Me-amd adsorbed on Cu(111), Me-amd: N,N'-dimethylacetamidinate / rev-vdW-DF2 / shortest adsorbate-to-substrate N–Cu bond distance 1.96 angstrom / largest C-N bond length inside the adsorbate 1.46 angstrom / d_C–C of the adsorbed species 1.51 angstrom